When the P$_{i}$ defect in bixbyite In$_2$O$_3$ (Ia$\bar{3}$, no. 206) is calculated with hybrid DFT (HSE06) (remark: a lower state may be missing; may be too deep; an unsure finite-size correction; a charge may not be stable; the host's gap may be too narrow; a less sure level; this method missed its lab check), the ε(5+/4+) − E$_v$ is 1.96 eV and the E$_c$ − ε(5+/4+) is 0.64 eV.

We ran DD-RSH-CAM on Na on Zr's site in ZrO2 (Pca21) and found that its ε(0/-) − E$_v$ is 1.76 eV, its E$_c$ − ε(0/-) is 4.71 eV, its ε(-/3-) − E$_v$ is 2.19 eV and its E$_c$ − ε(-/3-) is 4.27 eV.

When NO substituting for Se in freestanding monolayer 2H-WSe$_2$ is calculated with rev-vdW-DF2 (remark: such values missed their lab check), the ε(+/0) − E$_v$ is -0.17 eV, the E$_c$ − ε(+/0) is 1.76 eV, the ε(+1/0) − E$_{vac}$ is -5.48 eV, the ε(0/-) − E$_v$ is 0.88 eV, the E$_c$ − ε(0/-) is 0.72 eV and the ε(0/-1) − E$_{vac}$ is -4.44 eV.

When the H$_{N}$ defect in alpha-Si$_3$N$_4$ (P31c, no. 159) (Wyckoff 2a site, 3-fold coordinated by Si, mean neighbour distance 1.73 Å) is calculated with DD-RSH-CAM, the ε(2+/0) − E$_v$ is 2.33 eV and the E$_c$ − ε(2+/0) is 4.92 eV.

When the Na$_{Ca}$ defect in CaF$_2$ (Fm$\bar{3}$m, no. 225) (lowest-energy configuration for each charge state) is calculated with hybrid DFT (HSE06) (remark: not checked against measurements), the ε(0/-) − E$_v$ is 1.21 eV, the pressure coefficient of ε(0/-1) − E$_V$ is 4 meV/GPa and the shift per unit pressure of the (0/-1) trap depth measured from the conduction band edge, E$_C$ − E$_T$ is 72 meV/GPa.

When the O$_{P}$ defect in GaP (lowest-energy configuration for each charge state) is calculated with hybrid DFT (HSE06) (remark: not checked against measurements), the ε(0/-) − E$_v$ is 1.48 eV, the pressure coefficient of ε(0/-1) − E$_V$ is -19 meV/GPa and the shift per unit pressure of the (0/-1) trap depth measured from the conduction band edge, E$_C$ − E$_T$ is -1 meV/GPa.

We ran G0W0@r2SCAN + r2SCAN relaxation energies on Sn on Zr's site in ZrSiO4 (I41/amd) (remark: the host's gap may be too narrow; not converged with the cell's size; not checked against measurements) and found that its ε(0/2-) − E$_v$ is 5.29 eV.

When interstitial H next to interstitial H in monoclinic HfO2 (P21/c) (net spin 1 μB at charge -1 and 0 μB at charge -2, in a metastable form at charge -2) is calculated with DFT (r2SCAN) (remark: one charge is never the lowest (negative U); the pair isn't bound at some charges; this method missed its lab check), the ε(-/2-) − E$_v$ is 3.12 eV and the E$_c$ − ε(-/2-) is 1.46 eV.

We ran G0W0@r2SCAN + r2SCAN relaxation energies on interstitial Ta in BN (F-43m) (remark: a lower state may be missing; spin-orbit coupling matters here, and is left out; less sure for a partly filled d or f shell; an unsure finite-size correction; a charge may not be stable; the host's gap may be too narrow; not converged with the cell's size; not checked against measurements) and found that its ε(3+/2+) − E$_v$ is 2.19 eV.

When Sn_W defect in a free-standing 2H-WS$_2$ monolayer is calculated with rev-vdW-DF2 (remark: such values missed their lab check), the ε(+/0) − E$_v$ is 0.05 eV, the E$_c$ − ε(+/0) is 1.82 eV, the ε(+1/0) − E$_{vac}$ is -5.88 eV, the ε(0/-) − E$_v$ is 0.95 eV, the E$_c$ − ε(0/-) is 0.91 eV and the ε(0/-1) − E$_{vac}$ is -4.98 eV.

When a vacancy of Sn in free-standing monolayer 1T-SnSe2 is calculated with rev-vdW-DF2 (remark: its spin or shape changed in this method; such values missed their lab check), the ε(-/2-) − E$_v$ is 1.49 eV, the E$_c$ − ε(-/2-) is -0.77 eV and the ε(-1/-2) − E$_{vac}$ is -4.69 eV.

When Li on Ga's site in wurtzite GaN (P63mc) is calculated with hybrid DFT (HSE06) (remark: the host's gap may be too narrow), the ε(-/2-) − E$_v$ is 1.07 eV and the E$_c$ − ε(-/2-) is 2.14 eV.

We ran DFT (r2SCAN) on the Ir$_{Si}$ defect in 4H-SiC (P6$_3$mc, no. 186) (lowest-energy configuration for each charge state) (remark: its two charges lie on unlike sites or axes; not checked against measurements) and found that its ε(+/0) − E$_v$ is 1.41 eV, its pressure coefficient of ε(+1/0) − E$_V$ is 2 meV/GPa and its shift per unit pressure of the (+1/0) trap depth measured from the conduction band edge, E$_C$ − E$_T$ is 0 meV/GPa.

When Pt_Mo defect in a free-standing 2H-MoTe$_2$ monolayer is calculated with dielectric-dependent range-separated hybrid r2SCAN (remark: the defect holds the carrier little better than the perfect sheet does; a charge is only barely stable; such values missed their lab check), the ε(-/2-) − E$_v$ is 1.77 eV, the E$_c$ − ε(-/2-) is 0.13 eV and the ε(-1/-2) − E$_{vac}$ is -3.63 eV.

We ran HSEsol on the Y$_{Sn}$ defect in rutile SnO$_2$ (lowest-energy configuration for each charge state) (remark: not checked against measurements) and found that its ε(0/-) − E$_v$ is 0.46 eV, its pressure coefficient of ε(0/-1) − E$_V$ is -2 meV/GPa and its shift per unit pressure of the (0/-1) trap depth measured from the conduction band edge, E$_C$ − E$_T$ is 56 meV/GPa.

When the Pd$_{Si}$ defect in Si (lowest-energy configuration for each charge state) is calculated with DFT (r2SCAN) (remark: the spin is unsure), the ε(0/-) − E$_v$ is 0.70 eV, the pressure coefficient of ε(0/-1) − E$_V$ is -1 meV/GPa and the shift per unit pressure of the (0/-1) trap depth measured from the conduction band edge, E$_C$ − E$_T$ is -17 meV/GPa. Experimentally, Si (Fd-3m) has a defect level above the valence band of 0.34 eV (for Pd, acceptor, atomic configuration uncertain, Hall effect or DLTS).